mullite-type Bi2Ga2Al2O9 by a calculation of effective masses (r2SCAN on HSE06's structure, without spin-orbit coupling) → holes' distance to the next band at their edge 0.25 eV
Mg3WO6 in P21/c by a calculation of effective masses (r2SCAN on HSE06's structure, without spin-orbit coupling) → holes' distance to the next band at their edge 0.27 eV
K2MgSiTe4 in No. 121 by a calculation of effective masses (r2SCAN on HSE06's structure, without spin-orbit coupling) → holes' distance to the next band at their edge 0.30 eV
orthorhombic trizirconium tetranitride by a calculation of effective masses (r2SCAN on HSE06's structure, without spin-orbit coupling) → holes' distance to the next band at their edge 0.32 eV
Mg3SeS2 in No. 164 by a calculation of effective masses (r2SCAN on HSE06's structure, without spin-orbit coupling) → holes' distance to the next band at their edge 0.00 eV
MgHgO2 in R-3m by a calculation of effective masses (r2SCAN on HSE06's structure, without spin-orbit coupling) → holes' distance to the next band at their edge 0.00 eV
Cs2SiH6 in No. 225 by a calculation of effective masses (r2SCAN on HSE06's structure, without spin-orbit coupling) → holes' distance to the next band at their edge 0.55 eV
MgGa2SnN4 in No. 121 by a calculation of effective masses (r2SCAN on HSE06's structure, without spin-orbit coupling) → holes' distance to the next band at their edge 0.00 eV